{"formula": "MoSe2", "case": "2D form, on the lattice of MoS2", "xc": "PBE+SOC", "hole mass (harmonic mean over directions) [m_e]": 0.755}
{"formula": "orthorhombic Na2KCl3", "sg": "Immm", "xc": "DFT-r2SCAN", "lowest optical phonon at the zone centre (negative if imaginary) [cm⁻¹]": 72.11}
{"formula": "wurtzite AlP", "sg": "P63mc", "xc": "DFT-PBE", "electron effective mass [electron masses]": 0.33}
{"formula": "tetragonal In3Ag", "sg": "I4/mmm", "xc": "DFT-PBEsol", "volume [Å³ per atom]": 22.4}
{"formula": "monoclinic CoPt3GeSi3", "sg": "Pm", "xc": "revTPSS", "calculated band gap [eV]": 0.00}
{"formula": "tetragonal Co2Ir2Ru", "sg": "I4/mmm", "xc": "MACE-MPA-0 (machine-learned potential)", "elastic constant C44 [GPa]": 191.0}
{"formula": "GeSiO4", "sg": "I41md", "xc": "BLYP", "calculated smallest direct gap [eV]": 3.371}
{"formula": "D022 Al3Nb", "sg": "I4/mmm", "xc": "DFT-PBEsol", "remark": "without LO-TO splitting", "highest zone-center phonon [cm⁻¹]": 361}
{"formula": "TiRuTe", "sg": "F-43m", "xc": "MACE-MPA-0 (machine-learned potential)", "longitudinal speed of sound in a polycrystal [km/s]": 5.537, "transverse speed of sound in a polycrystal [km/s]": 2.536, "elastic Debye temperature [K]": 316.0}
{"formula": "MgFe2O4", "sg": "Fd-3m", "case": "on the lattice of MnFe2O4", "xc": "DFT (LDA)", "density of states within about 0.4 eV of the Fermi level [states/eV per atom]": 0.529, "spin polarisation near the Fermi level [%]": 2.45, "largest spin moment on one atom [μB]": 4.056, "measured": "MgFe2O4 (spinel, Fd-3m): ordered moment = 2.48 μB (for Fe, Fe3+ on octahedral B site, 14 mol% Mg on A sites, neutron diffraction)"}
{"formula": "hexagonal Nb2BAs", "sg": "P6_3/mmc", "xc": "MACE-MPA-0 (machine-learned potential)", "lowest optical phonon at the zone centre (negative if imaginary) [cm⁻¹]": 102.6}
{"formula": "Hf3NbO8", "sg": "P-4m2", "case": "-1% biaxial strain in the (001) plane", "xc": "DFT-PBE", "volume [Å³ per atom]": 11.1}
{"formula": "HgZnSeTe", "sg": "R3m", "xc": "DFT-PBE", "remark": "doubtful", "shear modulus (Hill average) [GPa]": 13.68, "Young's modulus (Hill average) [GPa]": 36.91, "elastic constant C11 [GPa]": 57.86, "elastic constant C12 [GPa]": 31.99, "elastic constant C13 [GPa]": 28.16, "elastic constant C33 [GPa]": 75.30}
{"formula": "hexagonal Al2NP", "sg": "P-6m2", "xc": "DFT-PBE", "calculated smallest direct gap [eV]": 0.625}
{"formula": "trigonal ZnSiN2", "sg": "P3m1", "xc": "GW (G0W0@PBE)", "calculated smallest direct gap [eV]": 1.752}
{"formula": "Ta2O5", "sg": "Cmmm", "case": "+3% uniaxial strain along [100], other dimensions held", "xc": "DFT-r2SCAN", "remark": "doubtful", "electron effective mass [electron masses]": 0.44}
{"formula": "trigonal Ga2NAs", "sg": "P3m1", "case": "-1.2% biaxial strain in the (0001) plane", "xc": "DFT-r2SCAN", "volume [Å³ per atom]": 16.4}
{"formula": "monoclinic GeSi3C6", "sg": "Cm", "case": "-1.2% biaxial strain in the (010) plane", "xc": "DFT-PBE", "volume [Å³ per atom]": 9.8}
{"formula": "tetragonal AlGa7P8", "sg": "P-4m2", "case": "on the lattice of Ga7AlAs8", "xc": "DFT-PBEsol", "mean distance to the nearest neighbour [Å]": 2.451, "mean distance from the P site to its 4 nearest neighbours [Å]": 2.451}
{"formula": "orthorhombic perovskite MnCaO3", "case": "spins ferromagnetic", "xc": "mBJ", "magnetic moment [μB per atom]": 0.60}
{"formula": "cubic PbAuNi2", "sg": "Fm-3m", "case": "on the lattice of Ni2AuSn", "xc": "DFT-PBEsol", "calculated band gap [eV]": 0.00}
{"formula": "tetragonal NbLi4O4", "sg": "I4/m", "xc": "DFT-PBEsol", "volume [Å³ per atom]": 10.5}
{"formula": "monoclinic NiCoRu2Si8", "sg": "P2/m", "case": "at 3 GPa", "xc": "DFT-PBE", "longest distance from Si to its first shell of neighbours [Å]": 2.784, "change in volume [%]": -1.786}
{"formula": "VHf2NbC4", "sg": "Pmmm", "case": "-3% biaxial strain in the (001) plane, other dimensions held", "xc": "DFT-r2SCAN", "calculated band gap [eV]": 0.00}
{"formula": "monoclinic AlInO3", "sg": "C2/m", "xc": "HSE06@PBE", "calculated band gap [eV]": 3.57}
{"formula": "Cd2HgSe3", "sg": "P3m1", "xc": "Stillinger-Weber (force field)", "volume [Å³ per atom]": 27.8}
{"formula": "TaWAl10", "sg": "P312", "xc": "EAM (force field)", "lowest optical phonon at the zone centre (negative if imaginary) [cm⁻¹]": 35.88}
{"formula": "orthorhombic MoNb2Si6", "sg": "C222", "case": "-2.25% biaxial strain in the (001) plane, other dimensions held", "xc": "DFT-r2SCAN", "mean distance to the nearest neighbour [Å]": 2.535, "shortest distance from Nb to its first shell of neighbours [Å]": 2.572, "longest distance from Nb to its first shell of neighbours [Å]": 2.724}
{"formula": "rhombohedral Sn2PbAu2Zn", "sg": "R3m", "case": "on the lattice of MgAu2PbSn2", "xc": "DFT-PBEsol", "calculated band gap [eV]": 0.00}
{"formula": "tetragonal Si3C2Ge", "sg": "I-4m2", "case": "+1.6% uniaxial strain along [110]", "xc": "DFT-r2SCAN", "density of states within about 0.2 eV of the Fermi level [states/eV per atom]": 0.190}
{"formula": "trigonal Al2Hf4CN", "sg": "P-3m1", "case": "+1% biaxial strain in the (0001) plane", "xc": "PET-MAD-S 1.6 (machine-learned potential)", "volume [Å³ per atom]": 16.2}
{"formula": "NiClI", "case": "sheet, -1% biaxial strain in its plane", "xc": "vdW-DF2", "calculated band gap [eV]": 0.37}